crystal & space group & case & theory & result & measured \\
\hline
Rb5SnP3 & P21/c & - & r²SCAN+rVV10 & volumetric mass density 3.58 g/cm³; ΔE vs. competing phases 2 meV atom⁻¹; cohesive energy per atom 2.51 eV per atom & - \\
L10 InMg & - & - & r²SCAN+rVV10 & volumetric mass density 5.16 g/cm³; ΔE vs. competing phases -11 meV atom⁻¹; cohesive energy per atom 2.37 eV per atom; N(E_F) 0.35 per eV per atom & - \\
Be2CGaTa3 & F-43m & - & r2SCAN & volumetric mass density 11.58 g/cm³; ΔE vs. competing phases 101 meV atom⁻¹; cohesive energy per atom 6.36 eV per atom; N(E_F) 0.31 per eV per atom & - \\
ordered Mn5Ge1.5Si1.5 & P-62m & - & r2SCAN & volumetric mass density 6.65 g/cm³; ΔE vs. competing phases 13 meV atom⁻¹; cohesive energy per atom 3.89 eV per atom; N(E_F) 0.37 per eV per atom & - \\
Er2Mo2O7 & P21 & - & r²SCAN+U & volumetric mass density 7.86 g/cm³; ΔE vs. competing phases 61 meV atom⁻¹ & - \\
As2Cs2O16SnTiW2 & P1 & - & r2SCAN & volumetric mass density 4.60 g/cm³; ΔE vs. competing phases 40 meV atom⁻¹; cohesive energy per atom 5.30 eV per atom & - \\
Ir2ZnSn2 & Pcca & no spin & r2SCAN & volumetric mass density 12.70 g/cm³; cohesive energy per atom 4.62 eV per atom; N(E_F) 0.352 per eV per atom & - \\
Al2HgZn2 & Immm & - & optB86b-vdW & volumetric mass density 7.46 g/cm³; ΔE vs. competing phases 78 meV atom⁻¹; N(E_F) 0.32 per eV per atom & - \\
Rb4Cu2HgO4 & Pmna & - & r²SCAN+U & volumetric mass density 4.85 g/cm³; ΔE vs. competing phases 52 meV atom⁻¹ & - \\
Sr8LaY7Te4S12 & R3m & - & PBEsol & volumetric mass density 4.86 g/cm³; ΔE vs. competing phases 89 meV atom⁻¹; N(E_F) 0.41 per eV per atom & - \\
AuNaO2 & C2/m & - & r2SCAN & volumetric mass density 7.87 g/cm³; ΔE vs. competing phases 9 meV atom⁻¹; cohesive energy per atom 3.42 eV per atom & - \\
Al4BaO8Pb & Ama2 & - & r2SCAN & volumetric mass density 4.70 g/cm³; ΔE vs. competing phases 18 meV atom⁻¹; cohesive energy per atom 6.01 eV per atom & - \\
O4VY & I41/amd & - & r2SCAN & volumetric mass density 4.24 g/cm³; ΔE vs. competing phases -200 meV atom⁻¹; cohesive energy per atom 6.65 eV per atom & density = 4.22 g/cm³ (298 K) \\
InTiNbO6 & P42nm & - & r2SCAN & volumetric mass density 5.58 g/cm³; ΔE vs. competing phases 51 meV atom⁻¹; cohesive energy per atom 6.11 eV per atom & - \\
O7TiV2 & Pa-3 & - & r2SCAN & volumetric mass density 2.76 g/cm³; ΔE vs. competing phases -20 meV atom⁻¹; cohesive energy per atom 6.14 eV per atom & - \\
ordered CdSnAs1.5P0.5 & C2 & - & r²SCAN+rVV10 & volumetric mass density 5.47 g/cm³; ΔE vs. competing phases 2 meV atom⁻¹; cohesive energy per atom 2.96 eV per atom & - \\
ordered In0.75Ga0.25S & P21/m & - & r²SCAN+rVV10 & volumetric mass density 4.89 g/cm³; ΔE vs. competing phases 24 meV atom⁻¹; cohesive energy per atom 3.61 eV per atom & - \\
InSbTe3 & R3m & - & r2SCAN & volumetric mass density 5.60 g/cm³; ΔE vs. competing phases 35 meV atom⁻¹; cohesive energy per atom 2.61 eV per atom & - \\
KNa2O4P & Pna21 & - & r2SCAN & volumetric mass density 2.70 g/cm³; cohesive energy per atom 4.60 eV per atom & - \\
Bi2CSr6 & Fm-3m & - & r2SCAN & volumetric mass density 5.00 g/cm³; ΔE vs. competing phases 119 meV atom⁻¹; cohesive energy per atom 3.11 eV per atom & - \\
CNZr4 & I41md & - & r2SCAN & volumetric mass density 6.49 g/cm³; ΔE vs. competing phases 32 meV atom⁻¹; cohesive energy per atom 6.89 eV per atom; N(E_F) 0.62 per eV per atom & - \\
Dy4HfMo3O14 & R-3 & - & r²SCAN+U & volumetric mass density 8.09 g/cm³; ΔE vs. competing phases 11 meV atom⁻¹ & - \\
Ba2O10Pb2Ti3 & Fmm2 & - & r2SCAN & volumetric mass density 7.07 g/cm³; ΔE vs. competing phases 33 meV atom⁻¹; cohesive energy per atom 5.94 eV per atom & - \\
Mg2Ga2WO4(OH)2Se2 & P3m1 & - & r²SCAN+rVV10 & volumetric mass density 5.74 g/cm³; ΔE vs. competing phases 85 meV atom⁻¹; cohesive energy per atom 4.84 eV per atom & - \\